First-principles data

[r2SCAN + T-matrix and Boltzmann transport] 3C-SiC (F-43m), Ge on C's site, charge +2, 2 unpaired electrons, no free-carrier scattering, 1e20 defects/cm³ (remark: this method missed its lab check on dopants that give free carriers; the defect's scattering is probably a little low; leaves out scattering by the defect's spin or reorientation; may not be converged in the phonon mesh; rough, as its electronic state depends on the k-points): 300 K lattice thermal conductivity with phonon MFPs boundary-limited to 20 nm = 26.9 W/(m·K), 300 K lattice thermal conductivity with phonon MFPs boundary-limited to 100 nm = 53.2 W/(m·K), 300 K lattice thermal conductivity with phonon MFPs boundary-limited to 1000 nm = 83.6 W/(m·K)